r2SCAN meta-GGA gives triclinic Cr3MoCa4O12 in #1 a maximum atom-resolved spin moment of 2.710 μB.
PBE+U gives monoclinic Mn2Co2BaO8 in #12 a maximum atom-resolved spin moment of 3.120 μB.
DFT (PBEsol) predicts that tetragonal Fe2MgO4 in #141 ([100] axis strained uniaxially by -2.4%) has a maximum atom-resolved spin moment of 3.688 μB, an energy relative to the unstrained structure of 3.149 meV per atom and a stress along the uniaxial loading direction (positive for tension) of -3.515 GPa. Measurements on Fe2MgO4 (spinel, Fd-3m) find an ordered moment of 2.48 μB (for Fe, Fe3+ on octahedral B site, 14 mol% Mg on A sites, neutron diffraction).
DFT (PBEsol) predicts that Cs2RuCl6 in Fm-3m (+0.75% uniaxial strain along [001]) has a maximum atom-resolved spin moment of 1.373 μB, an energy relative to the unstrained structure of 0.005 meV per atom and a stress along the uniaxial loading direction (positive for tension) of 0.102 GPa.
HSEsol gives monoclinic SnVAs2Cl2 in #10 a maximum atom-resolved spin moment of 1.428 μB.
PBE+U predicts that orthorhombic GaEu2KP2 in #72 has a maximum atom-resolved spin moment of 6.720 μB.
DFT (PBEsol) predicts that MnMg in Pm-3m (remark: not the ground state) has a maximum atom-resolved spin moment of 3.189 μB.
DFT-LDA gives rhombohedral MnO in #166 a maximum atom-resolved spin moment of 4.184 μB. Measurements on it find an ordered moment of 4.7 μB (NaCl type, rhombohedrally distorted, for Mn).
PBE+U predicts that trigonal Fe2Tl14O9 in #143 has a maximum atom-resolved spin moment of 4.180 μB.
PBE+U gives orthorhombic ZnGd2P3 in #62 a maximum atom-resolved spin moment of 6.900 μB.
PBE+U predicts that orthorhombic VMnAgO4 in #62 has a maximum atom-resolved spin moment of 4.600 μB.
DFT (PBEsol) predicts that tetragonal V2O2Se in #109 (at p = 4.5 GPa) (remark: doubtful) has a maximum atom-resolved spin moment of 0.000 μB.
PBE+rVV10L gives tetragonal In6MoTa in #123 a maximum atom-resolved spin moment of 1.018 μB.
r2SCAN meta-GGA predicts that CoZnFe4O8 in F-43m has a maximum atom-resolved spin moment of 4.130 μB.
r2SCAN meta-GGA gives Ba2CoSi2O7 in P-421m a maximum atom-resolved spin moment of 2.670 μB.
DFT (PBEsol) gives monoclinic V2TiHfO8 in #6 (+2.4% biaxial strain in (010), no Poisson relaxation) a maximum atom-resolved spin moment of 0.916 μB.